{"formula": "Ag2 Cl4 I1", "sg": "C2/m", "xc": "hybrid DFT (HSE06)", "calculated band-gap energy [eV]": 0.00}
{"formula": "Sc2OsRh", "sg": "Fm-3m", "case": "neutral Rh vacancy", "xc": "DFT (r2SCAN)", "change in total supercell magnetisation on introducing a vacancy [μ_B]": 0.00}
{"formula": "Si1 W1(110) surface", "sg": "P4/nmm", "case": "slab: large", "xc": "RPBE", "CO adsorption energy (RPBE) [eV]": -1.54}
{"formula": "Bi2Ta3S6", "sg": "P63/mcm", "xc": "DFT (r2SCAN)", "shear modulus G [GPa]": 29, "modulus of elasticity [GPa]": 76}
{"formula": "Y5Sn3", "sg": "P63/mcm", "case": "(0001) surface", "xc": "DFT (r2SCAN)", "work function [eV]": 2.64}
{"formula": "BaSr3Ti4O12", "sg": "I4mm", "case": "interstitial Ni", "xc": "the study of a defect (r²SCAN, against HSE06's band edges, with one trapped carrier's self-interaction removed)", "mid-gap defect formation energy in the most favourable chemical-potential limit [eV]": 0.94, "interstitial formation energy at mid-gap (elemental reference) [eV]": 0.94}
{"formula": "half-Heusler LiGaSn", "sg": "F-43m", "case": "(310) surface", "xc": "DFT (r2SCAN)", "work function [eV]": 3.84}
{"formula": "Na2HgSiTe4", "sg": "I-42m", "xc": "an optimally tuned hybrid with spin-orbit coupling", "calculated band-gap energy [eV]": 0.97}
{"formula": "P1 Pt5 Sn1(001) surface", "sg": "P4/mmm", "xc": "DFT (r2SCAN)", "O adsorption energy (r2SCAN) [eV]": 0.409, "energy of adsorption of OOH (r²SCAN meta-GGA) [eV]": 3.15, "r2SCAN adsorption energy of O relative to that of OOH [eV]": -2.74}
{"formula": "ordered Mg0.5Zn0.5Se0.5S0.5", "sg": "P3m1", "xc": "DFT (r2SCAN)", "shear modulus G [GPa]": 23, "modulus of elasticity [GPa]": 62}
{"formula": "ordered Hg0.25Zn0.75S(001) surface", "sg": "I-42m", "xc": "r²SCAN+rVV10", "specific surface energy [J m-2]": 0.68}
{"formula": "La2 Pb1 Zn5", "sg": "Cmcm", "xc": "DFT (r2SCAN)", "calculated band-gap energy [eV]": 0.00}
{"formula": "NbWO5", "sg": "P-1", "case": "no spin", "xc": "DFT (r2SCAN)", "density [g/cm3]": 6.85, "atomisation energy per atom [eV atom⁻¹]": 6.58, "electronic DOS g(EF) [per eV per atom]": 0.422}
{"formula": "RbSc3S4", "sg": "P63/mmc", "xc": "r²SCAN+rVV10", "calculated band-gap energy [eV]": 0.00}
{"formula": "Br4 Ca1 Cs2", "sg": "I4/mmm", "xc": "r²SCAN+rVV10", "shear modulus G [GPa]": 7, "modulus of elasticity [GPa]": 19}
{"formula": "Be1 Cd3 Te4", "sg": "P-43m", "xc": "r²SCAN with spin-orbit coupling", "valley splitting energy at the top of the valence band with the r2SCAN meta-GGA [meV]": 0.000}